ordered Zr0.25Ti0.75O2 (P2/m), -3% equibiaxial strain in (010) / SevenNet-l3i5+D3(BJ) (machine-learned potential) / strain energy 21.37 meV atom⁻¹ / average in-plane normal stress (+ tensile, − compressive) -10.44 GPa
rhombohedral Sb (R-3m), -1% biaxial strain in the (0001) plane / SCAN / strain energy 2.124 meV atom⁻¹ / average in-plane normal stress (+ tensile, − compressive) -1.057 GPa
Al2YLaO6 (I-42m), +1.6% strain along the [100] axis, no transverse cell relaxation / SevenNet-0 (machine-learned potential) / strain energy 2.528 meV atom⁻¹ / uniaxial normal stress (compression negative) 4.633 GPa
ordered W0.5Mo0.5Co3 (P-6m2), (0001)-plane biaxial strain: +1%, cell clamped out of plane / PET-OMat-S (machine-learned potential) / strain energy 3.980 meV atom⁻¹ / average in-plane normal stress (+ tensile, − compressive) 5.497 GPa
ordered PbS0.5Se0.5 (R-3m), +2% equibiaxial strain in (11-20) / PBE / strain energy 6.241 meV atom⁻¹ / average in-plane normal stress (+ tensile, − compressive) 1.731 GPa
ordered W0.5Mo0.5O3 (Cmm2), +2% strain along the [100] axis, no transverse cell relaxation / MACE-MPA-0 (machine-learned potential) / strain energy 3.088 meV atom⁻¹ / uniaxial normal stress (compression negative) 3.287 GPa
ordered Cd0.2Hg0.8S (R3m), (0001)-plane biaxial strain: -2.4%, cell clamped out of plane / Stillinger-Weber (force field) / strain energy 14.55 meV atom⁻¹ / average in-plane normal stress (+ tensile, − compressive) -4.042 GPa
μ-phase Fe6Ta7, (0001)-plane biaxial strain: +1.6%, cell clamped out of plane / CHGNet 0.3.0 (machine-learned potential) / strain energy 10.58 meV atom⁻¹ / average in-plane normal stress (+ tensile, − compressive) 6.909 GPa
PtSnSe4, nanosheet, uniaxial ΔL/L0 = +2.4% along the in-plane direction orthogonal to a shortest lattice vector / PET-OMAD-S+D3(BJ) (machine-learned potential) / strain energy 4.189 meV atom⁻¹ / uniaxial membrane stress (negative in compression) 1.423 N/m
GeSi7 (P-4m2), -3% biaxial strain in the (001) plane, other dimensions held / PET-MAD-S 1.6 (machine-learned potential) / strain energy 24.38 meV atom⁻¹ / average in-plane normal stress (+ tensile, − compressive) -6.819 GPa
Ca3BN3 (P4/mmm), +2.25% strain along the [100] axis, no transverse cell relaxation / PET-OMat-S (machine-learned potential) / strain energy 3.534 meV atom⁻¹ / uniaxial normal stress (compression negative) 3.381 GPa
CuCo2Ru (Cm), +3% equibiaxial strain in (100) / SevenNet-0 (machine-learned potential) / strain energy 17.47 meV atom⁻¹ / average in-plane normal stress (+ tensile, − compressive) 7.438 GPa
Co3S4 (Fd-3m), (001)-plane biaxial strain: +1.5%, cell clamped out of plane / MACE-MPA-0 (machine-learned potential) / strain energy 5.483 meV atom⁻¹ / average in-plane normal stress (+ tensile, − compressive) 3.910 GPa
NbSe2, sheet, -1% uniaxial strain along a shortest lattice vector / PET-OMAD-S (machine-learned potential) / strain energy 0.566 meV atom⁻¹ / uniaxial membrane stress (negative in compression) -0.562 N/m
Sr2BaP2O8 (R-3m), +3% equibiaxial strain in (0001) / SevenNet-l3i5+D3(BJ) (machine-learned potential) / strain energy 11.29 meV atom⁻¹ / average in-plane normal stress (+ tensile, − compressive) 4.257 GPa
PtTi3Si4 (Pm), -1% equibiaxial strain in (001) / PET-OMAD-S (machine-learned potential) / strain energy 1.840 meV atom⁻¹ / average in-plane normal stress (+ tensile, − compressive) -2.008 GPa
ordered Ba0.5Sr0.5HfO3 (Fm-3m), -0.8% equibiaxial strain in (110) / PBEsol (remark: doubtful) / strain energy 2.013 meV atom⁻¹
IrRu3 (Imm2), +1.6% equibiaxial strain in (100) / CHGNet 0.3.0 (machine-learned potential) / strain energy 6.771 meV atom⁻¹ / average in-plane normal stress (+ tensile, − compressive) 4.655 GPa
SnSeS, nanosheet, under an in-plane biaxial strain of +1.5% / LDA / strain energy 5.316 meV atom⁻¹ / average in-plane stress (tensile positive) 1.309 N/m
SnHfS2Se2, nanosheet, +0.5% uniaxial strain along the shortest lattice vector / r²SCAN / strain energy 0.196 meV atom⁻¹ / uniaxial membrane stress (negative in compression) 0.367 N/m
AlGa2PAs2 (P3m1), +1% equibiaxial strain in (0001) / GFN1-xTB (tight binding) / strain energy 1.603 meV atom⁻¹ / average in-plane normal stress (+ tensile, − compressive) 1.188 GPa
hexagonal BN, -3% equibiaxial strain in (0001) / rev-vdW-DF2 / strain energy 58.97 meV atom⁻¹ / average in-plane normal stress (+ tensile, − compressive) -37.51 GPa
GeSi5 (I-4m2), -1.5% equibiaxial strain in (110) / GFN1-xTB (tight binding) / strain energy 4.152 meV atom⁻¹ / average in-plane normal stress (+ tensile, − compressive) -2.013 GPa
MgCdZnO3 (Cm), +1% uniaxial strain along [001] / LDA / strain energy 0.169 meV atom⁻¹ / uniaxial normal stress (compression negative) 0.441 GPa